r²SCANh run on β-Ca3N2 finished: calculated band gap = 1.78 eV [observed: Ca3N2 (α, anti-bixbyite, Ia-3): band gap 1.55 eV]
DD-r²SCANH with spin-orbit coupling run on Cl1 Lu3 O4 [Cmcm] finished: calculated band gap = 6.91 eV
r²SCAN+D4 run on AsClF6 [P1] finished: calculated band gap = 3.14 eV
DFT-HSE06 run on O3 Sb1 Tl1 [R-3] finished: calculated band gap = 3.20 eV
DFT-HSE06 run on Al1 N3 Si1 Sr1 [P2_1] finished: calculated band gap = 4.62 eV
DFT-HSE06 run on Ac1 Br7 Sn2 [C2/c] finished: calculated band gap = 3.48 eV
DFT-r2SCAN run on Rh1 Sc1 Si2 [Cmcm] finished: calculated band gap = 0.00 eV
DFT-HSE06 run on Bi2 O3 [Fd-3m] finished: calculated band gap = 3.80 eV [observed: Bi2 O3 (phase not stated): band gap 2.8 eV (n-type)]